r2SCAN+D4 predicts that Ga_In^{0} (site 4 of 4) in Ga2In4P3As3 (No. 8) (36-atom cell, μi = μi(pure element)) (remark: doubtful: it includes the strain energy of another functional's geometry) has an E_f of -0.2 eV.